When the aqueous cleavage of the B-O bond of [B(OH)2F-OSiH3]⁻ (a cluster model of borosilicate glass) by OH⁻ (3 further explicit waters, etchant at 1 mol/L, dissociative path) is calculated with LC-ωPBE-D3(BJ)/SMD//B3LYP-D4 (remark: this method missed its lab check; continuum solvation is poor at so high a charge), the Gibbs energy of activation at 25 °C taken as the largest increase from the reactants or any preceding minimum is 90.8 kJ mol⁻¹ and the common logarithm of the transition-state theory (TST) rate per bond per second in 1 molar etchant at 25 °C is -3.1.

We ran r2SCAN+rVV10 on polar orthorhombic (Pca21) HfO2 ((001) film at 0% biaxial strain, single domain, axis 1 the long one and 3 along the polarization as counted from fluorite) (remark: not checked against measurements) and found that its piezoelectric charge constant d33,f of a clamped film, perpendicular to the film plane is -3.42 pm/V.

When Ru(C2H5)Cl3(a) → Ru(C2H4)Cl3(a) + H(a) on the Ru(0001) facet is calculated with optB88-vdW//rev-vdW-DF2 (remark: the same calculation in rev-vdW-DF2 missed its lab check), the activation energy from the adsorbed reactant is 0.68 eV.

We ran optB88-vdW//rev-vdW-DF2 on CH2N(a) → CH2(a) + N(a) on the Mo(110) facet (remark: the same calculation in rev-vdW-DF2 missed its lab check) and found that its activation energy from the adsorbed reactant is 1.00 eV.